Calculated properties

rhenium (Re) (No. 194), oxygen hopping between interstitial positions, O at the maximum of the energy profile for [001] diffusion, neighboring 3 Re by DFT (r2SCAN) => closest O-Re contact 1.90 angstrom, O offset from the nearest ideal Re position 1.60 angstrom, oxygen hopping distance 2.23 angstrom